DFT results

formula & space group & functional & electron density of states mass [m_e] & effective density of conduction states at 300 K [per cm³] & distance to the next conduction band of its spin [eV] & hole mass [m_e] & hole density of states mass [m_e] & effective density of valence states at 300 K [per cm³] \\
\hline
CaRu2O6 & Pnma & DFT (r2SCAN) & 4.0 & 2e+20 & 0.00 & 3.6 & 3.9 & 2e+20 \\